Simulation summary

NaCuH2Se2 (space group C2, monoclinic) / DFT-r2SCAN (remark: doubtful: it relaxed to a cell whose proportions differ from the given one's by over 8%) / volume: 21.5 Å³ per atom